Computed values

Crystal & System & Theory & Remark & Resonant phonon-scattering frequency [THz] \\
\hline
4H-SiC & $\mathrm{Mo_{C}}$ defect, 4H polytype, C(h) site, neutral, Mo relaxed off-site into an interstitial-vacancy-like configuration & HSE06 (partly with r2SCAN force constants) + T-matrix & not checked against measurements; from a small supercell, whose images affect the defect strongly & 5.2 \\